Simulation summary

hexagonal WN (space group P-6m2, no. 187), ε_biax = +2% in the (0001) plane
functional: r2SCAN
remark: doubtful: the k-mesh, or the interpolation on it, may be too coarse
DOS near EF (about ±0.2 eV): 0.494 states/eV per atom

SrMg (space group Pm-3m, no. 221), 1 GPa
functional: LDA
DOS near EF (about ±0.2 eV): 0.733 states/eV per atom
mean magnitude of the group velocity on the Fermi surface: 4.967 10⁵ m/s

InHgB2C2 (space group P-3m1, no. 164)
functional: PBE
DOS near EF (about ±0.2 eV): 0.321 states/eV per atom

BaSc2ZrS4 (space group C2/m, no. 12), ε_biax = +1.5% in the (001) plane
functional: PBE
DOS near EF (about ±0.2 eV): 0.439 states/eV per atom
strain energy per atom: 3.881 meV per atom
average in-plane stress (σxx + σyy)/2 (tensile > 0): 1.813 GPa

ordered In0.75Ga0.25Sb (space group R3m, no. 160)
functional: PBEsol
DOS near EF (about ±0.2 eV): 0.045 states/eV per atom

antiperovskite La3InC
functional: PBEsol
DOS near EF (about ±0.2 eV): 0.736 states/eV per atom

GeGa2Te4 (space group R-3m, no. 166), [0001] axis strained uniaxially by +3%
functional: rev-vdW-DF2
DOS near EF (about ±0.2 eV): 0.385 states/eV per atom
strain energy per atom: 1.451 meV per atom

ordered W0.5Mo0.5N (space group P3m1, no. 156)
functional: rev-vdW-DF2
DOS near EF (about ±0.2 eV): 0.349 states/eV per atom